First-principles data

PET-OMat-S (machine-learned potential) predicts that Ca2Co4B4ON (Cmmm) has a lowest optical phonon at the zone centre (negative if imaginary) of 145.5 cm⁻¹.

r2SCAN+D3(BJ) predicts that beta-beryllium oxide (+3% biaxial strain in the (110) plane) has a lowest optical phonon at the zone centre (negative if imaginary) of 196.1 cm⁻¹, a mean electronic relative permittivity of 2.893 and a long-wavelength refractive index (mean over directions) of 1.701. As measured, unstrained BeO (P63mc) has a refractive index of 1.724 (at 589 nm). As measured, unstrained BeO (alpha, P63mc) has an electronic permittivity of 3 (300 K, approximate).

DFT-HSE06 gives distrontium cuprate (Sr₂CuO₃) (#71) (-1% uniaxial strain along [001]) a lowest optical phonon at the zone centre (negative if imaginary) of 118.8 cm⁻¹.

vdW-DF2 gives antiperovskite Sr3PbO (Pm-3m) (+2% biaxial strain in the (110) plane) a lowest optical phonon at the zone centre (negative if imaginary) of 50.37 cm⁻¹.